Within LDA, a 2D slab of MoSeTe (in the unit cell of HfSeTe) (remark: doubtful) is found to have a vacuum work function of 5.09 eV.
A 2D slab of MnFeBr<sub>4</sub> (uniaxial strain ε<sub>yy</sub> = +2%, y in-plane and ⊥ shortest lattice vector) was studied in RPBE, where its vacuum work function equals 4.86 eV.
Within MS2, a 2D slab of C (remark: doubtful) is found to have a vacuum work function of 3.99 eV.
A 2D slab of Sn<sub>2</sub>W<sub>2</sub>MoS<sub>10</sub> was studied in optB88-vdW, where its vacuum work function equals 6.15 eV.
A 2D slab of ordered Sn<sub>0.5</sub>Ge<sub>0.5</sub>Bi<sub>2</sub>Se<sub>4</sub> (+2% in-plane biaxial strain) was studied in PBE (remark: doubtful), where its vacuum work function equals 5.77 eV.
Within PW91, a 2D slab of YInNb<sub>2</sub>S<sub>4</sub>Se<sub>4</sub> (remark: doubtful) is found to have a vacuum work function of 5.55 eV.
Within PBEsol, a sheet of WMoS4 is found to have a vacuum work function of 5.67 eV.
Within PBE+rVV10L, a 2D slab of TaMoSe<sub>4</sub> (-1.2% in-plane biaxial strain) is found to have a vacuum work function of 5.41 eV.
A 2D slab of HfPtS<sub>2</sub>Te<sub>2</sub> was studied in PBE, where its vacuum work function equals 4.56 eV.
Within PBE, a 2D slab of NbWS<sub>4</sub> is found to have a vacuum work function of 5.88 eV.
Within r2SCAN+SOC, a 2D slab of MoReS<sub>4</sub> (+3% in-plane biaxial strain) is found to have a vacuum work function of 4.55 eV.
Within PBE, a sheet of Ga2SeTe2 (on the lattice of Sc2SeTe2) is found to have a vacuum work function of 5.30 eV.
A 2D slab of Ge<sub>2</sub>P<sub>2</sub>Te was studied in PW91, where its vacuum work function equals 5.03 eV.
Within PBE, a 2D slab of HfZrNbSe<sub>6</sub> is found to have a vacuum work function of 5.13 eV.
A 2D slab of Ti<sub>3</sub>Se<sub>5</sub>S was studied in PBE, where its vacuum work function equals 5.38 eV.
A 2D slab of VSe<sub>2</sub> (in the unit cell of TaSe<sub>2</sub>) was studied in PBE, where its vacuum work function equals 5.24 eV.